| formula | symmetry | case | theory | remark | result |
|---|---|---|---|---|---|
| Si5C3Ge2 | Cm | neutral Ge interstitial, 30-atom cell, from the pure elements | DFT (PBE) | - | E_f 4.53 eV |
| C5Si | P3m1, no. 156 | nitrogen atom occupying a carbon lattice site (NC) (site 5 of 5), under +0.75% of biaxial strain in the (0001) plane ({111} on the underlying cubic axes), 1 in 45 | DFT (PBEsol) | - | substitution energy 2.02 eV |
| HfTiSi8C10 | Cm, no. 8 | - | GFN1-xTB (tight binding) | - | K0 180 GPa |
| Sn2Si3C4Ge | Cm, no. 8 | nitrogen atom occupying a carbon lattice site (NC) (site 4 of 4), 1 in 12 | DFT (PBEsol) | - | average DOS within approximately ±0.4 eV of the Fermi level 0.169 states/eV per atom |
| InGaS2Te | Imm2 | (010) surface, 7.5 Å film | r2SCAN meta-GGA | - | E_surf 0.41 J/m^2 |
| Sc3Al2GaN6 | C2/m, no. 12 | - | HSE06 hybrid DFT | - | computed E_gap 1.91 eV |
| (11-20) GaAlNP surface | P3m1, no. 156 | 7.0 Å film | DFT (PBE) | - | EA 3.78 eV |
| SnSiC2 | P-4m2 | neutral Si vacancy, 32-atom cell | DFT-LDA | doubtful | computed largest spacing between adjacent energy levels near the Fermi level 0.910 eV |